crystal; space group; theory; remark; excess enthalpy over a mechanical mixture of Cm MgCd₃Zn₂S₆ and Cm MgCd₃Zn₂Te₆ [meV/atom]
Zn₂Cd₃MgTe₅S; Cm; LDA; doubtful: it includes the strain energy of another functional's geometry; 38.33